{"compound": "gas-phase dissociative electron attachment e⁻ + CuCl(vtms) → CuCl⁻ + SiMe3(vinyl)", "system": "vtms: vinyltrimethylsilane", "method": "ωB97M-V//ωB97X-D3(BJ)", "remark": "not checked against measurements", "thermodynamic threshold (T = 0 K) [eV]": 0.46}